## a-InGaZnO (In:Ga:Zn = 4:1:1), In atom (bonded to 5 O; 3.68 Å from the defect) at an O vacancy holding one H (charge -1; as H on metal; the missing O was bonded to 3 In and 1 Ga; nearest metals In at 2.2 Å, In at 2.2 Å, Ga at 2.6 Å, In at 2.9 Å and In at 3.0 Å)
HSE06 on r2SCAN geometries results
remark: such values missed their lab check, which had only other elements; a learned potential made the glass; metals trap two of the electrons, and in HSE06 such forms are almost never as stable as charge +1; includes a lasting rearrangement of the glass
¹¹⁵In C_Q: 302 MHz

## InGaZnO$_4$ in the amorphous phase, In atom (bonded to 5 O; 2.84 Å from the defect) at interstitial H (charge +1; as a hydroxyl; nearest metals Zn at 2.5 Å, Zn at 2.5 Å, In at 2.6 Å, In at 2.8 Å and In at 3.1 Å)
HSE06 on r2SCAN geometries results
remark: such values missed their lab check, which had only other elements; a learned potential made the glass; includes a lasting rearrangement of the glass
¹¹⁵In C_Q: 270 MHz